compound, system, functional, remark, energy of mixing from Sn2S3Se and Hf2S3Se as such sheets [meV/atom]
Hf₃SnS₆Se₂, two-dimensional (2D) nanosheet, SCAN, doubtful: it includes the strain energy of another functional's geometry, 39.89